Task: estimate the r2SCAN result for the ErNi4B (0001) surface (space group P6/mmm) (no spin).
Answer: γ$_{surf}$ 2.10 J m-2

Q: What does r²SCAN+rVV10 give for monoclinic ruthenium silver phosphide Ru$_2$AgP$_3$ (space group Pm, #6)?
A: The mass density is 7.54 g cm⁻³, the E$_{compound}$ − E$_{competing}$ phases is 69 meV per atom, the atomisation energy per atom is 5.03 eV per atom and the Fermi-level density of states is 0.19 per eV per atom.

Task: estimate the r²SCAN+U result for tetragonal magnesium manganese oxide MgMnO$_2$ (space group I$\bar{4}$2d, #122).
Answer: modulus of elasticity in shear 39 GPa and Young's modulus of elasticity 105 GPa

Q: What does PBEsol+DMFT at 600 K with a fixed double counting, paramagnetic give for orthorhombic zirconium titanium chromium germanide ZrTiCr$_2$Ge$_2$ (space group Pmc2$_1$, #26) (double counting: fixed, bands: pbesol, kelvin: 600)?
A: The DMFT gap in the paramagnetic phase is 0.0 eV, the DMFT quasiparticle mass enhancement m*/m$_b$ is 2.52, the Sommerfeld coefficient γ per formula unit from DMFT is 45.9 mJ/(mol K²), the DMFT persistent local moment is 1.62 μ_B and the equal-time local moment from DMFT is 2.64 μ_B.